Computed values

HSE06 gives Va_O-Va_O in HZO [Pc] (on the O site with 2 Hf + 1 Zr neighbours at a mean 2.11 Å and the O site with 2 Hf + 2 Zr neighbours at a mean 2.19 Å, net spin 0 μB at charge +2 and 1 μB at charge +1) (remark: such energies were too low in their lab check) a vertical emission energy for recombination of a conduction band electron with the defect in charge state +2 of 0.58 eV and a vertical photoionisation energy for electron release from charge state +1 of 2.96 eV. RPBE//rev-vdW-DF2 predicts that *RhF6 → *RhF5 + *F on Rh(111) predosed with silicon to 9.9 atoms nm⁻² (slab cell with a surface area of 1.01 nm²) (remark: further bonds break past the saddle) has a TS energy vs. gas-phase reactant of -6.49 eV and a TS energy shift, covered minus clean surface, gas-referenced of -4.19 eV. rev-vdW-DF2//r2SCAN+rVV10 gives the ligand transfer O* + TaF5 → O-TaF4* + F*, which hands F to a top In atom (originally bonded to 5 O) on clean In2O3(111), bixbyite (D5_3) structure (1.78 nm² slab cell) (remark: not checked against measurements; the ligand ends on another atom) a reaction energy from the separated reactants to the product of -1.57 eV. r2SCAN gives an O atom (bonded to 2 In and 1 Ga; to 2 In and 2 Ga without the defect; 2.51 Å from the defect) at an O vacancy with one H 3.5 Å away (charge -1; as H on metal; the missing O was bonded to 2 In and 1 Ga; the metals nearest to the vacant site are In at 1.7 Å, In at 1.8 Å, In at 2.1 Å, In at 3.0 Å and In at 3.6 Å) in amorphous In-Ga-Zn oxide (In:Ga:Zn = 4:1:1) (remark: not checked against measurements; a learned potential made the glass; it may ionize in a larger cell; metals trap two of the electrons, and in HSE06 such forms are almost never as stable as charge +1; without the cell's charged background, about 0.2 eV higher per unit of positive charge; with the core hole its sign may differ) an O 1s binding energy shift without final-state effects, relative to the O average in the defect-free film of -0.42 eV and an O 1s BE shift (initial state only, same atom, defective minus pristine) of -0.35 eV. r2SCAN ΔSCF on r2SCAN+rVV10 geometries predicts that a C atom (in C3H9Si; bonded to 3 H and Si; one of 3 alike) of the adsorbed product of the step N-H* + SiMe3(NMe2) → N-SiMe3* + HNMe2 on θ-TaN(0001), with a full layer of NH in the places of the next N (surface coverage 1.12 nm⁻²) (remark: not checked against measurements; an idealized termination; the program warned about the relaxation's electronic state; the slab is probably too thin, so it may be 0.4 eV off; the product may have lower forms) has an initial-state C 1s CLS (ref.: C bonded to 3 H and Si in gas-phase DMATMS, work function Φ of the adsorbate-free surface added) of -0.55 eV. transition-state theory on RPBE//r2SCAN+rVV10 predicts that the etch step (*Ge)2(*GeBr)GeBr + MeOH(g) → (*Ge)2(*GeBr)Ge(OCH3) + HBr(g) (MeOH replacing Br) on bromine-passivated Ge(100)-2×1 surface with one bromine atom on each dimer atom (A_cell = 1.28 nm²) (remark: r2SCAN+rVV10 missed its lab check on barriers; the saddle may be that of another motion) has a log10 of the rate of passage through the TS in s⁻¹ per free site from the gas-phase reactant at 1 Torr and 25 °C of -25.4, a log10 of the rate of passage through the TS in s⁻¹ per free site from the gas-phase reactant at 1 Torr and 250 °C of -14.2 and a log10 of the rate of passage through the TS in s⁻¹ per free site from the gas-phase reactant at 1 Torr and 600 °C of -8.0. binary-encounter-Bethe (BEB) theory on G0W0 levels//ωB97X-D3(BJ) predicts that gaseous CCl2Br2 (name: dibromodichloromethane) (remark: not checked against measurements) has a Maxwellian electron-impact ionization rate coefficient at Te = 2 eV of 3.9e-16 m³/s, a Maxwellian electron-impact ionization rate coefficient at Te = 3 eV of 3.6e-15 m³/s, a Maxwellian electron-impact ionization rate coefficient at Te = 5 eV of 2.4e-14 m³/s and a Maxwellian electron-impact ionization rate coefficient at Te = 10 eV of 1.2e-13 m³/s. PBEsol predicts that the band of the bend of OH bonded to two Al (mixed with the rock of CH3 bonded to Si; the lower in wavenumber of 2 such; 3 modes per cell) at the reacting site before the step O-SiMe3* + ZnEt2 → O-ZnEt* + SiMe3Et (earlier: SiMe3(NMe2) binds at O-H and loses NMe2 as HNMe2) on hydroxylated (0001) surface of α-Al2O3 at a bridging OH coverage of 15.3 nm⁻² (1.4 nm² per periodic cell) (remark: such values missed their lab check in r2SCAN+rVV10) has an intensity-weighted band center in the harmonic approximation of 799 cm⁻¹.